First-principles data

With r2SCAN+rVV10, we obtain for ordered Sn0.375Ge0.625Te in Cm, No. 8 (remark: doubtful: it includes the strain energy of another functional's geometry) an energy of mixing from SnTe and GeTe in the Pnma structure of 19.47 meV/atom.